{"formula": "BaSrTiO4", "sg": "I4mm, No. 107", "xc": "r2SCAN", "atomic volume [A^3/atom]": 14.5}
{"formula": "Sc12Pt6Bi", "sg": "Im-3, No. 204", "xc": "r2SCAN", "atomic volume [A^3/atom]": 21.5}
{"formula": "AcHS", "sg": "P63/mmc, No. 194", "xc": "r2SCAN", "atomic volume [A^3/atom]": 20.3}
{"formula": "Ca2Ag3In5", "sg": "Cmc21, No. 36", "xc": "r2SCAN", "atomic volume [A^3/atom]": 23.7}